DFT results

CdCN2 (No. 166) / r2SCAN+D4 / wavenumber of the lowest optical phonon at the Γ point: 200 cm⁻¹ / ω_max(Γ) with LO–TO splitting: 2226 cm⁻¹
KLaTe2 (R-3m) / r2SCAN+rVV10 / wavenumber of the lowest optical phonon at the Γ point: 89 cm⁻¹ / highest Γ-point phonon frequency without LO–TO splitting: 150 cm⁻¹
PbBrCl3 (P21/c) / r2SCAN+rVV10 / wavenumber of the lowest optical phonon at the Γ point: 16 cm⁻¹ / ω_max(Γ) with LO–TO splitting: 314 cm⁻¹
K4Li3Be3(BF4)F12 (P3) / r2SCAN+rVV10 / wavenumber of the lowest optical phonon at the Γ point: 24 cm⁻¹ / ω_max(Γ) with LO–TO splitting: 1161 cm⁻¹
Cs2RbYCl6 (No. 225) / r2SCAN+rVV10 / wavenumber of the lowest optical phonon at the Γ point: -51 cm⁻¹ / ω_max(Γ) with LO–TO splitting: 313 cm⁻¹
AgGeBr3 (No. 161) / r2SCAN+rVV10 / wavenumber of the lowest optical phonon at the Γ point: 26 cm⁻¹ / ω_max(Γ) with LO–TO splitting: 203 cm⁻¹ / mean infrared-active phonon frequency: 40 cm⁻¹
KAs4O6Br (No. 191) / r2SCAN+rVV10 / wavenumber of the lowest optical phonon at the Γ point: 34 cm⁻¹ / ω_max(Γ) with LO–TO splitting: 810 cm⁻¹ / smallest eigenvalue of the total (electronic + ionic) static dielectric tensor: 7.93
SbBO3 (No. 4) / r2SCAN+rVV10 / wavenumber of the lowest optical phonon at the Γ point: 87 cm⁻¹ / ω_max(Γ) with LO–TO splitting: 1472 cm⁻¹
BeP2O6 (No. 5) / r2SCAN+rVV10 / wavenumber of the lowest optical phonon at the Γ point: -66 cm⁻¹ / ω_max(Γ) with LO–TO splitting: 1359 cm⁻¹
RbCl5 (Cm) / r2SCAN+rVV10 / wavenumber of the lowest optical phonon at the Γ point: 19 cm⁻¹ / ω_max(Γ) with LO–TO splitting: 469 cm⁻¹
beta-PbO (Pbcm) / r2SCAN+rVV10 / wavenumber of the lowest optical phonon at the Γ point: 57 cm⁻¹ / ω_max(Γ) with LO–TO splitting: 534 cm⁻¹ / smallest eigenvalue of the total (electronic + ionic) static dielectric tensor: 8.70
CsAu3Se2 (No. 164) / r2SCAN+rVV10 / wavenumber of the lowest optical phonon at the Γ point: 42 cm⁻¹ / ω_max(Γ) with LO–TO splitting: 245 cm⁻¹
HgPt4S5 (No. 13) / r2SCAN+rVV10 / wavenumber of the lowest optical phonon at the Γ point: 18 cm⁻¹ / ω_max(Γ) with LO–TO splitting: 468 cm⁻¹
Na3AlF6 (No. 148) / r2SCAN+rVV10 / wavenumber of the lowest optical phonon at the Γ point: 115 cm⁻¹ / ω_max(Γ) with LO–TO splitting: 672 cm⁻¹
LuOCl (No. 129) / r2SCAN+D4 / wavenumber of the lowest optical phonon at the Γ point: 88 cm⁻¹ / ω_max(Γ) with LO–TO splitting: 589 cm⁻¹ / smallest eigenvalue of the total (electronic + ionic) static dielectric tensor: 10.79
Na2PoTe (No. 63) / r2SCAN+rVV10 / wavenumber of the lowest optical phonon at the Γ point: -30 cm⁻¹ / ω_max(Γ) with LO–TO splitting: 219 cm⁻¹
K2NiSe2 (No. 71) / r2SCAN+rVV10 / wavenumber of the lowest optical phonon at the Γ point: 69 cm⁻¹ / ω_max(Γ) with LO–TO splitting: 287 cm⁻¹
Ba3CaOCl6 (No. 186) / r2SCAN+rVV10 / wavenumber of the lowest optical phonon at the Γ point: 51 cm⁻¹ / ω_max(Γ) with LO–TO splitting: 447 cm⁻¹ / mean infrared-active phonon frequency: 97 cm⁻¹
Ba5Hf5Ge2S19 (P21) / r2SCAN+rVV10 / wavenumber of the lowest optical phonon at the Γ point: 28 cm⁻¹ / ω_max(Γ) with LO–TO splitting: 450 cm⁻¹ / mean infrared-active phonon frequency: 91 cm⁻¹
Na6CdTe4 (No. 111) / r2SCAN+rVV10 / wavenumber of the lowest optical phonon at the Γ point: 49 cm⁻¹ / ω_max(Γ) with LO–TO splitting: 209 cm⁻¹ / mean infrared-active phonon frequency: 113 cm⁻¹
tetragonal BiOCl / r2SCAN+rVV10 / wavenumber of the lowest optical phonon at the Γ point: 70 cm⁻¹ / ω_max(Γ) with LO–TO splitting: 542 cm⁻¹
Mg3BiN (No. 221) / r2SCAN+rVV10 / wavenumber of the lowest optical phonon at the Γ point: 146 cm⁻¹ / ω_max(Γ) with LO–TO splitting: 502 cm⁻¹ / mean infrared-active phonon frequency: 190 cm⁻¹
natroaphthitalite (KNa3(SO4)2) / r2SCAN+rVV10 / wavenumber of the lowest optical phonon at the Γ point: -125 cm⁻¹ / ω_max(Γ) with LO–TO splitting: 1257 cm⁻¹
KI2O5F (No. 7) / r2SCAN+rVV10 / wavenumber of the lowest optical phonon at the Γ point: 44 cm⁻¹ / ω_max(Γ) with LO–TO splitting: 876 cm⁻¹ / mean infrared-active phonon frequency: 109 cm⁻¹
RbBF4 (F-43m) / r2SCAN+rVV10 / wavenumber of the lowest optical phonon at the Γ point: -31 cm⁻¹ / ω_max(Γ) with LO–TO splitting: 1147 cm⁻¹
Bi4Re2O13 (No. 4) / r2SCAN+rVV10 / wavenumber of the lowest optical phonon at the Γ point: 33 cm⁻¹ / ω_max(Γ) with LO–TO splitting: 996 cm⁻¹ / smallest eigenvalue of the total (electronic + ionic) static dielectric tensor: 12.03
BaAl2Te4 (No. 97) / r2SCAN+rVV10 / wavenumber of the lowest optical phonon at the Γ point: 29 cm⁻¹ / ω_max(Γ) with LO–TO splitting: 353 cm⁻¹
KAs4O6I (No. 191) / r2SCAN+rVV10 / wavenumber of the lowest optical phonon at the Γ point: 45 cm⁻¹ / ω_max(Γ) with LO–TO splitting: 792 cm⁻¹ / smallest eigenvalue of the total (electronic + ionic) static dielectric tensor: 7.14
La2Ni2I (P63/mmc) / r²SCAN / wavenumber of the lowest optical phonon at the Γ point: -46 cm⁻¹ / highest Γ-point phonon frequency without LO–TO splitting: 211 cm⁻¹
Lu2Te3 (No. 70) / r2SCAN+rVV10 / wavenumber of the lowest optical phonon at the Γ point: 34 cm⁻¹ / ω_max(Γ) with LO–TO splitting: 171 cm⁻¹
RhReAs2Te2 (No. 18) / r2SCAN+rVV10 / wavenumber of the lowest optical phonon at the Γ point: 105 cm⁻¹ / ω_max(Γ) with LO–TO splitting: 289 cm⁻¹
KPF6 (No. 148) / r2SCAN+rVV10 / wavenumber of the lowest optical phonon at the Γ point: 74 cm⁻¹ / ω_max(Γ) with LO–TO splitting: 914 cm⁻¹